DFT results

bare Ge(100), with buckled dimers (p(2×2)), Cl atom (in Cl3Ti; bonded to Ti; Cl-Ti 2.17 Å) of the adsorbed product of the step TiCl4 → TiCl3* + Cl*, coverage 0.78 per nm² by r2SCAN on r2SCAN+rVV10 geometries (remark: the product may have lower forms; less sure, as electrons probably drifted into a level that the hole pulls down) → Bader charge of Cl (with the core hole, counting its charge) 0.09 e, adsorbate's gain of Bader electrons with the core hole (which overstates the charge transfer) 0.48
reaction Ni(CH2CHCH2)(Cp)* → Ni(cyclo[CCHCHCHCH])(CH2CHCH2)* + H* on Ni-terminated δ-Ni2Si(100) (axes b < a < c) precovered with 2.9 N(CH3)2 per nm², 1.05 nm² surface supercell by harmonic transition-state theory on RPBE//rev-vdW-DF2 (remark: the layer rearranges into a higher form than its reference, and a lower one may exist; may be too fast, as any rise to the separated fragments isn't counted) → log10 of the reaction probability per collision from the gas (300 °C, if the layer doesn't block it) -21.4
HfZrO4 (Pc), Al replacing Zr adjacent to an O vacancy, polar orthorhombic phase, Hf and Zr in alternate (001) planes, charge 0, spin 1/2, on the O site with 2 Hf and 2 Zr at a mean 2.19 Å, about C1 symmetry, nucleus: Al with 6 O at 1.90 to 2.14 Å, part of the defect, 3.8 Å from the atom with the most spin by PBEsol on HSE06 geometries → quadrupole coupling eQVzz/h of ²⁷Al -4.12 MHz, net spin on the atom (in its Voronoi cell) 0.003 electrons
alpha-Al2O3, C replacing Al adjacent to C replacing O, global-minimum configuration found for each charge state by DD-r2SCAN (remark: not checked against measurements) → relaxation volume (charge -1, Fermi level at the valence band top) 3.3 Å³, relaxation volume (charge -1, Fermi level at the conduction band bottom) -4.8 Å³, slope of the formation energy with tensile biaxial strain in the (001) plane (charge -1, Fermi level at the valence band top) -46 meV/%, slope of the formation energy with tensile strain under uniaxial stress along [100] (charge -1, Fermi level at the valence band top, minimum over orientations) -27 meV/%, slope of the formation energy with tensile strain under uniaxial stress along [100] (charge -1, Fermi level at the valence band top, maximum over orientations) -11 meV/%
amorphous indium zinc oxide with an atomic In:Zn ratio of 1:1, O atom (bonded to 1 In and 3 Zn; 2.62 Å from the defect) at interstitial H (charge +1; as a hydroxyl; nearest metals Zn at 2.5 Å, Zn at 2.5 Å, Zn at 2.5 Å, In at 2.7 Å and In at 2.8 Å) by HSE06 on r2SCAN geometries (remark: such values missed their lab check; a learned potential made the glass; includes a lasting rearrangement of the glass) → quadrupole coupling C_Q of ¹⁷O 2.40 MHz
reaction Ti(CH3CH(CH3)O)4* + H* → Ti(CH3CH(CH3)O)3* + CH3CH(CH3)OH* on Si-terminated C54-TiSi2(111) precovered with 13.2 H per nm², 1.82 nm² surface supercell by rev-vdW-DF2 (remark: this method missed its lab check on clean surfaces' barriers; the layer has a lower arrangement that the search missed; the surface itself rearranges; the layer rearranges into a higher form than its reference, and a lower one may exist; the search may have missed a lower arrangement of the layer; may include a further rebuilding of the surface; the clean surface's value is doubtful; the barrier may be too low, as DFT didn't follow the whole path; the clean surface's cell may differ in width; it binds differently on the clean surface) → energy of the transition state less that on the clean surface, both relative to the gas -0.10 eV
(101) face of α-cristobalite (SiO2) bearing 4.9 single silanols (≡Si–OH) per square nanometre, reaction O-Ti(C5Me5)(OMe)2* + H2O → O-Ti(C5Me5)(OH)(OMe)* + MeOH (co-reactant's ligand exchange; following O-H* + Ti(C5Me5)(OMe)3 → O-Ti(C5Me5)(OMe)2* + MeOH; the grafted Ti is bonded to one O of the surface), 1.63 nm² surface cell by r2SCAN+rVV10 → calculated gap of the thin slab with its surface states (after the step, with any gaseous product gone) 3.09 eV
interstitial H in amorphous In2O3 (in cells of 150 atoms), 150-atom sample no. 5 by r2SCAN + transition-state theory (remark: a learned potential made the glass; the activation energy is too high, to judge by measurements on In-Ga-Zn oxides) → log10 of the defect's diffusivity in cm²/s (charge +1, at 100 °C) -17.0, log10 of the defect's diffusivity in cm²/s (charge +1, at 200 °C) -13.6, log10 of the defect's diffusivity in cm²/s (charge +1, at 300 °C) -11.5, log10 of the defect's diffusivity in cm²/s (charge +1, at 400 °C) -10.0
β-Si3N4(0001) with 6.0 NH2 and 6.0 NH per nm², band of the twist of NH2 bonded to Hf and Si (mixed with the rock of NH2 bonded to Hf and Si; the lower in wavenumber of 2 such; one mode per cell) at the reacting site before the step N-H* + N-Hf(NH2)3* → (N)2Hf(NH2)2* + NH3 (earlier: HfCl4 binds at N-H and loses Cl as HCl, then NH3 replaces the grafted group's Cl with NH2, releasing HCl (three times)), 1.5 nm² cell by r2SCAN+rVV10 (remark: not checked against measurements) → infrared intensity (per cell, field normal to the surface) 0.5 km/mol
Si, substitutional Au adjacent to a Na interstitial defect, total spin moment of 1 μB in the +1 charge state and 0 μB in the 0 charge state by HSE06 (remark: the spin is unsure) → mass-weighted displacement ΔQ between the charge states (+1/0) 1.64 amu^½ Å, largest displacement of an atom between the charge states (+1/0) 0.10 Å
bixbyite Y2O3, Co replacing Y, charge -2, spin 1, on the Y site with 6 O at a mean 2.28 Å, about C1 symmetry, nucleus: O with 1 Co at 2.09 Å and 3 Y at 2.22 to 2.29 Å, 2.09 Å from the atom with the most spin by DD-PBE0 on HSE06 geometries → isotropic ¹⁷O hyperfine coupling a -6.89 MHz, axial ¹⁷O hyperfine coupling b (A∥ = a + 2b) -1.54 MHz, quadrupole coupling eQVzz/h of ¹⁷O -2.03 MHz, net spin on the atom (in its Voronoi cell) 0.013 electrons
inverse spinel Zn2SnO4 (P4122), N interstitial defect by r²SCAN (remark: the spin is unsure; a lower state may be missing) → unpaired electrons (charge +3) 0.0, unpaired electrons (charge +2) 1, unpaired electrons (charge +1) 2, unpaired electrons (charge 0) 1, unpaired electrons (charge -1) 0.0, local moment on the N atom (charge +2, in its PAW sphere) 0.52 μB
amorphous indium gallium oxide with an atomic In:Ga ratio of 1:5, O atom (bonded to 3 Ga; 3.01 Å from the defect) at interstitial H (charge +1; as a hydroxyl; nearest metals Ga at 2.2 Å, Ga at 2.5 Å, In at 2.6 Å, Ga at 2.8 Å and Ga at 3.0 Å) by LAK on r2SCAN geometries (remark: such values missed their lab check; a learned potential made the glass) → quadrupole coupling C_Q of ¹⁷O 4.03 MHz
pristine Rh(111) slab, band of the Si-H stretch of SiH bonded to three Rh (one mode per cell) at the reacting site before the step SiH3* → SiH2* + H* (earlier: SiH4 dissociates at its bond to H), 1.0 nm² supercell by PBEsol (remark: such values missed their lab check in r2SCAN+rVV10; two H had left the Si atom beforehand, which the equation doesn't show) → harmonic wavenumber 2100 cm-1
wurtzite AlN (P63mc), K on Al's site, charge -2, atom: N with 3 Al at 1.79 to 1.80 Å and 1 K at 2.37 Å, 2.4 Å from the defect by PBEsol ΔSCF on r2SCAN geometries (remark: such values missed their lab check) → core-level N 1s binding-energy shift (relative to the perfect crystal) -2.33 eV
Ti3AlC(001)/m-HfO2(001)/Ti3AlC(001) stack, C atom (bonded to 5 Ti at 2.00 to 2.17 Å; 2.1 Å from the defect's centre; 2.0 Å into the electrode from the electrode's outer plane) at a Ti vacancy (4.1 Å into the electrode from the electrode's outer plane) in a stack by r²SCAN (remark: one small model of the interface; the stack's own moments are left out) → Bader charge of C (ground state) -2.02 e